crystal; space group; theory; volume per atom [Å^3/atom]
InGa4P3Sb2; R3m; DFT-PBEsol; 24.4